With PBEsol on r²SCAN geometries, we obtain for amorphous SiBCN with 8% H and one added Sr atom (most stable site in each amorphous cell, cell-averaged) (remark: not checked against measurements; the glass is a bond-switching model; the guest binds to a flaw of the glass in some cells; this method may prefer other sites; a charge between them is left out, as it didn't stay on the guest) a transition level above valence band (+2/0) of 0.56 eV.